First-principles data

Formula	Case	Theory	In-As Wiberg bond order (bond to the leaving group)	Intrinsic atomic orbital charge on the central In [e]	Intrinsic atomic orbital charge on the leaving As [e]	In-F Wiberg bond order (new bond)
INT2 for In–As cleavage by HF in the InAs cluster model In(OH)2(H2O)-AsH2 in aqueous solution	4 further explicit waters, etchant at 1 mol/L, a path on which the metal first binds the new group; at this point: with the bond whole and a new group other than water on the metal	ωB97M-V/SMD//B3LYP-D4	0.45	1.48	0.27	0.42